HSE06 predicts that a N dopant on a C site (N_C) in LiC [#71] (substitution level 1/16) has a computed largest gap near E_F of 4.090 eV and a computed occupied-unoccupied gap of 0.000 eV.